First-principles data

β-Ga2O3 in C2/m, In on Ga's site next to Zn on Ga's site, charge 0, spin 1/2, on the Ga site with 4 O at a mean 1.84 Å and the Ga site with 6 O at a mean 2.00 Å, about Cs symmetry, nucleus: O with 3 Ga at 1.84 to 1.92 Å, 2.78 Å from the atom with the most spin, mean of 2 alike
functional: HSE06
a_iso(¹⁷O): -2.54 MHz
¹⁷O anisotropic HFCC A_aniso (A∥ = A_iso + 2A_aniso): -3.93 MHz
e²qQ/h for ¹⁷O: 6.85 MHz
η_EFG: 0.11
N↑ − N↓ in the atom's Voronoi cell: 0.019 electrons
s-orbital spin population in the atom's PAW sphere: 0.001 electrons

m-HfO2, mercury replacing hafnium, charge -3, spin 1/2, about C1 symmetry, nucleus: O with 3 Hf at 2.09 to 2.14 Å, 2.59 Å from the atom with the most spin
functional: DD-PBE0 on HSE06 geometries
remark: this charge is never the stable one
a_iso(¹⁷O): -46.4 MHz
¹⁷O anisotropic HFCC A_aniso (A∥ = A_iso + 2A_aniso): -5.64 MHz
e²qQ/h for ¹⁷O: 1.76 MHz
N↑ − N↓ in the atom's Voronoi cell: 0.052 electrons